Pb3ZnS3Se (space group R3m) | DFT-r2SCAN | formation energy -0.60 eV per atom
GaZnHf₄N₂ (space group #187) | WC (remark: doubtful: it includes the strain energy of another functional's geometry) | formation energy -1.25 eV per atom